Calculated properties

r2SCAN + T-matrix and Boltzmann transport predicts that a F interstitial defect (F_i) in ZnInGaO4 (No. 160) (ordered approximant, net defect charge -1 e, 1×10²⁶ defects/m³, e-ph scattering omitted) (remark: this method missed its lab check on dopants that give free carriers; the defect's scattering is probably a little low; the real, disordered material conducts heat much less well) has a mode-averaged phonon-defect scattering rate at 0.5 THz with only the interatomic force constants (IFCs) perturbed of 0.027 ns⁻¹, a mode-averaged phonon-defect scattering rate at 1 THz with only the interatomic force constants (IFCs) perturbed of 0.41 ns⁻¹, a mode-averaged phonon-defect scattering rate at 1.5 THz with only the interatomic force constants (IFCs) perturbed of 2.1 ns⁻¹, a mode-averaged phonon-defect scattering rate at 2 THz with only the interatomic force constants (IFCs) perturbed of 8.5 ns⁻¹, a mode-averaged phonon-defect scattering rate at 3 THz with only the interatomic force constants (IFCs) perturbed of 41 ns⁻¹ and a mode-averaged phonon-defect scattering rate at 4 THz with only the interatomic force constants (IFCs) perturbed of 34 ns⁻¹.
ωB97M-V/SMD//B3LYP-D4 with no outer waters and a literature proton hydration energy predicts that the solution-phase ionization [SbCl2(OH)2]⁻ + H2O ⇄ [SbCl2(OH)3]²⁻ + H⁺ (solvent: water) (remark: this method missed its lab check; the method's mean absolute error on like measurements is 4.1 log units) has an acid dissociation exponent at 25 °C of 9.9 and a standard free energy of reaction (ΔG°_r, 25 °C) of 56.5 kJ mol⁻¹.
HSE06 on r2SCAN geometries predicts that an additional Al atom in BPSG containing three B and two P atoms for every 14 Si atoms (charge state q = +3, electron chemical potential at midgap, average over the cells' most stable sites) (remark: not checked against measurements; the glass is a bond-switching model) has an incorporation energy relative to an isolated Al atom of -1.56 eV.
HSE06 on r2SCAN geometries predicts that a single Al interstitial in silicon-rich amorphous SiN:H with 13% H content (Fermi energy at midgap) (remark: not checked against measurements; the glass is a bond-switching model) has a most stable charge state of 1 e.
r2SCAN-D4/SMD//B3LYP-D4 gives the aqueous cleavage of the Si-N bond of SiF3-N(SiH3)2 (a cluster model of silicon nitride) by water (helped by ethylenediamine) (3 further explicit waters, etchant at 1 mol/L, associative path) (remark: this method missed its lab check; ωB97M-V's Si-N barriers are far below those from measured etch rates) a Gibbs free energy barrier at 25 °C (largest rise from the reactants or any preceding minimum) of 39.7 kJ mol⁻¹ and a log10(k_Eyring/s⁻¹) per bond at 25 °C with 1 mol/L etchant of 5.8.
r2SCAN+rVV10 predicts that an individual O atom on the (111) surface of Ir (remark: this method missed its lab check on barriers) has a hopping diffusion barrier E_hop along the lowest-barrier direction of 0.584 eV.
LDA on r2SCAN+rVV10 geometries gives Y dopant on the Hf site at the 180° (010) domain wall in orthorhombic Pca2_1 HfO2 (with the tetragonal pattern reversed and the polar layers in register, which is locally Pbca, charge -1, defect at (0, 0, 0) of the non-polar parent's cell, one defect per 53 Å² of wall, wall moving with oxygen staying in its cation tetrahedron) (remark: not checked against measurements; uncorrected for its images' field, which can attract the wall) a migration barrier for the domain-wall step through the defect, easier direction of 1.794 eV, a barrier to the wall stepping through the defect in the less favourable direction of 1.839 eV, an overall migration barrier of the domain wall past the defect in the easier direction of 2.164 eV and an overall activation energy for the domain wall to cross the defect, harder direction of 2.197 eV.
DD-RSH-CAM predicts that a Mo interstitial defect (Mo_i) in cubic BAs (No. 216) (remark: a lower state may be missing; this method missed its lab check on levels) has a zero-phonon line energy E_ZPL for capture of an electron by the defect with charge +1 of 1.27 eV, a structural relaxation energy after a defect of charge +1 captures an electron of 0.09 eV, an avg. phonon energy (e⁻ capture at q = +1) of 46 meV, a lower bound on the Huang–Rhys factor S for electron capture in charge state +1 of 2.0, a classical barrier for electron capture by multiphonon emission at a center of charge +1 of 3.82 eV and a luminescence band maximum for radiative capture of an electron by the defect with charge +1 of 1.18 eV.